DFT results

[r²SCAN with HSE06 band edges] rhombohedral YOF in R-3m, H on F's site (remark: the carriers may be the host's own; a charge may not be stable; the host's gap may be too narrow): acceptor ionization energy (0/-) = 6.09 eV, acceptor level (0/-) below Ec = 0.55 eV, double acceptor level (-/2-) above Ev = 6.28 eV, double acceptor level (-/2-) below Ec = 0.36 eV
[DD-RSH-CAM] tetragonal perovskite PbTiO3, Ta substitutional on Pb (TaPb) (remark: spin-orbit coupling matters here, and is left out; less sure for a partly filled d or f shell): triple donor level (3+/2+) above Ev = 2.68 eV, triple donor level (3+/2+) below Ec = 1.20 eV